{"formula": "bare Ge(100), with buckled dimers (p(2×2))", "case": "C atom (bonded to 3 H and C) of intact adsorbed Pt(MeCp)Me3, coverage 0.78 per nm²", "xc": "r2SCAN ΔSCF on r2SCAN+rVV10 geometries", "remark": "its lab check passed, but had no case like this; partly dissociated, with a bond stretched by over 18%; at best metastable, as a reacted form is lower", "E_B(C 1s) (adsorbate-free surface E_vac = 0, calibrated to one experimental line) [eV]": 289.83}
{"formula": "(0001)-oriented α-Al2O3 with its surface hydroxylated to 15.3 bridging OH per nm²", "case": "C atom (in a molecule with no bond to the surface; bonded to 2 H, O and C; one of 3 alike) of intact adsorbed (3-aminopropyl)triethoxysilane, θ = 0.73 nm⁻²", "xc": "HSE06 ΔSCF on r2SCAN+rVV10 geometries", "remark": "its lab check passed, but had no case like this", "E_B(C 1s) (adsorbate-free surface E_vac = 0, calibrated to one experimental line) [eV]": 291.43}
{"formula": "hydroxylated monoclinic ZrO2(-111) surface (4.5 bridging OH/nm²)", "case": "C atom (bonded to 2 H and 2 C; one of 2 alike) of intact adsorbed butanal, θ = 0.75 nm⁻²", "xc": "HSE06 ΔSCF on r2SCAN+rVV10 geometries", "remark": "its lab check passed, but had no case like this; a bond of the surface opens", "E_B(C 1s) (adsorbate-free surface E_vac = 0, calibrated to one experimental line) [eV]": 289.72}
{"formula": "bare Si(100) slab with p(2×2) dimer buckling", "case": "C atom (bonded to 3 H and N; one of 4 alike) of intact adsorbed Hf(NEtMe)4, θ = 0.42 nm⁻²", "xc": "PBEsol ΔSCF on r2SCAN+rVV10 geometries", "remark": "its lab check passed, but had no case like this", "E_B(C 1s) (adsorbate-free surface E_vac = 0, calibrated to one experimental line) [eV]": 290.84}